Calculated properties

crystal & symmetry & case & method & remark & isotropic hyperfine constant a of yttrium-89 [MHz] & anisotropic ⁸⁹Y hyperfine parameter b (A∥ = a + 2b) [MHz] \\
\hline
cubic yttrium oxide & Ia-3 & Zn_{Y} center, charge 0, spin 1/2, on the Y site with 6 O at a mean 2.28 Å, about C1 symmetry, nucleus: Y with 6 O at 2.22 to 2.33 Å, 2.33 Å from the atom with the most spin & DD-PBE0 on HSE06 geometries & a lower, rearranged state exists; the isotropic part lacks core polarization & 6.23 & -0.13 \\